According to HSE06 + spin-orbit coupling, valence-band holes in Ga2Se2S (space group Cc) has a 300 K Seebeck coefficient when doped to 1e+18 carriers per cubic centimeter of 577 μV K⁻¹, a 300 K Seebeck coefficient when doped to 1e+19 carriers per cubic centimeter of 380 μV K⁻¹, a 300 K Seebeck coefficient when doped to 1e+20 carriers per cubic centimeter of 190 μV K⁻¹ and a 300 K Seebeck coefficient when doped to 1e+21 carriers per cubic centimeter of 63 μV K⁻¹.
At the HSE06 + spin-orbit coupling level, conduction-band electrons in RbLaS2 (space group R-3m) shows a 300 K Seebeck coefficient when doped to 1e+18 carriers per cubic centimeter of -542 μV K⁻¹, a 300 K Seebeck coefficient when doped to 1e+19 carriers per cubic centimeter of -345 μV K⁻¹, a 300 K Seebeck coefficient when doped to 1e+20 carriers per cubic centimeter of -161 μV K⁻¹ and a 300 K Seebeck coefficient when doped to 1e+21 carriers per cubic centimeter of -45 μV K⁻¹.
At the HSE06 + spin-orbit coupling level, electrons in ZnZrF6 (space group Fm-3m) (remark: The electrons are so heavy that they may hop rather than move in bands, which the calculation assumes) shows a 300 K Seebeck coefficient when doped to 1e+18 carriers per cubic centimeter of -862 μV K⁻¹, a 300 K Seebeck coefficient when doped to 1e+19 carriers per cubic centimeter of -664 μV K⁻¹, a 300 K Seebeck coefficient when doped to 1e+20 carriers per cubic centimeter of -465 μV K⁻¹ and a 300 K Seebeck coefficient when doped to 1e+21 carriers per cubic centimeter of -266 μV K⁻¹.
At the HSE level, valence-band holes in PrP5 (space group P21/m) shows a 300 K Seebeck coefficient when doped to 1e+18 carriers per cubic centimeter of 462 μV K⁻¹, a 300 K Seebeck coefficient when doped to 1e+19 carriers per cubic centimeter of 269 μV K⁻¹, a 300 K Seebeck coefficient when doped to 1e+20 carriers per cubic centimeter of 112 μV K⁻¹ and a 300 K Seebeck coefficient when doped to 1e+21 carriers per cubic centimeter of 45 μV K⁻¹.